DFT results

HfZrO4 (Pc), La on Hf's site next to Mg on Hf's site, an ordered alloy, in its lowest form at each charge by DFT-r2SCAN (remark: the pair may not be bound; not checked against measurements) -> ΔV_rel (q = -3, EF = EV) 16.5 Å³, relaxation volume ΔV_rel of the -3 charge state, Fermi energy at the conduction band edge 10.2 Å³, strain derivative of the defect formation energy, dE_f/dε, for biaxial tension in the (001) plane, q = -3, EF at the VBM -259 meV/%, strain derivative of the defect formation energy under uniaxial tension along [100], charge state -3, Fermi level at the VBM -1 meV/%
β-gallium oxide, pair made of Fe incorporated on the Ga sublattice and Sn incorporated on the Ga sublattice (FeGa–SnGa), in its lowest form at each charge by DFT-HSE06 (remark: not checked against measurements) -> Ω_rel at q = 0 10.7 Å³
cubic cadmium telluride, pair made of P incorporated on the Te sublattice and a H interstitial (P_Te–H_i), in its lowest form at each charge by DD-r2SCAN (remark: not checked against measurements) -> Ω_rel at q = 0 -4.1 Å³, strain derivative of the formation energy in charge state 0 under tensile biaxial strain in the (001) plane 7 meV/%, lowest slope of formation energy vs. tensile strain among defect orientations, uniaxial stress along [110], charge 0 0 meV/%, strain derivative of the defect formation energy for uniaxial stress along [110] (tensile strain positive), charge state 0, maximum over defect orientations 7 meV/%
hexagonal lanthanum oxide (P-3m1), pair made of Hf incorporated on the La sublattice and Y incorporated on the La sublattice (HfLa–YLa), in its lowest form at each charge by DFT-HSE06 (remark: not checked against measurements) -> Ω_rel at q = 0 -3.6 Å³
monoclinic hafnium oxide (P21/c), pair made of Al incorporated on the Hf sublattice and Nb incorporated on the Hf sublattice (AlHf–NbHf), in its lowest form at each charge by DFT-r2SCAN (remark: not checked against measurements) -> ΔV_rel (q = -1, EF = EV) -4.3 Å³, relaxation volume ΔV_rel of the -1 charge state, Fermi energy at the conduction band edge -5.1 Å³
triniobium aluminide (Nb3Al) (Pm-3n), Cl at a vacancy of Nb near Nb on Al's site by DFT-r2SCAN (remark: the lattice has imaginary phonons in one or more functionals; may depend on the cell's size) -> relaxation volume V_rel calculated with a supercell of 216 lattice sites 5.8 Å³, distance from the point-defect atom to the closest niobium atom 2.54 Å, Bader charge of the Cl defect atom -0.97 e
wurtzite zinc oxide, pair made of Ga incorporated on the Zn sublattice and a Zn-site vacancy (GaZn–VZn), in its lowest form at each charge by DFT-HSE06 (remark: not checked against measurements) -> ΔV_rel (q = -1, EF = EV) 0.6 Å³, relaxation volume ΔV_rel of the -1 charge state, Fermi energy at the conduction band edge -2.0 Å³, strain derivative of the defect formation energy, dE_f/dε, for biaxial tension in the (001) plane, q = -1, EF at the VBM -13 meV/%, strain derivative of the defect formation energy under uniaxial tension along [100], charge state -1, Fermi level at the VBM -4 meV/%
4H-silicon carbide, pair made of Al incorporated on the Si sublattice and B incorporated on the C sublattice (AlSi–BC), in its lowest form at each charge by DFT-HSE06 (remark: not checked against measurements) -> ΔV_rel (q = +4, EF = EV) 0.4 Å³, relaxation volume ΔV_rel of the +4 charge state, Fermi energy at the conduction band edge 1.9 Å³, strain derivative of the defect formation energy, dE_f/dε, for biaxial tension in the (001) plane, q = +4, EF at the VBM -137 meV/%, strain derivative of the defect formation energy under uniaxial tension along [100], charge state +4, Fermi level at the VBM -54 meV/%